Computed values

With r2SCAN+rVV10, we obtain for CoMo₆Te₆ (C2/m, No. 12) a volumetric mass density of 7.39 g/cm3, an energy above the convex hull of competing phases of 35 meV atom⁻¹, an energy of cohesion of 4.51 eV per atom and an electronic density of states at the Fermi level N(EF) of 0.35 per eV per atom.
With DFT (r2SCAN), we obtain for Mo₉Ge (P4/n, No. 85) a volumetric mass density of 10.04 g/cm3, an energy above the convex hull of competing phases of 60 meV atom⁻¹, an energy of cohesion of 5.46 eV per atom and an electronic density of states at the Fermi level N(EF) of 0.46 per eV per atom.